Simulation summary

dissociation of adsorbed CH3C(CH3)O into adsorbed CH3C(CH2)O and H on W(110) by optB88-vdW//rev-vdW-DF2 (remark: not checked against measurements) => ΔrE for separately adsorbed species -0.60 eV
ZnInGaO4 [R3m], Ge on Zn's site, ordered model, charge +2 by HSE06 (partly with r²SCAN force constants) + T-matrix (remark: not checked against measurements; the defect's scattering is probably a little low; a charged defect's resonance can depend on the cell's size; the real, disordered material conducts heat much less well) => lowest resonance frequency in phonon scattering from the phase shifts, including broad resonances 4.1 THz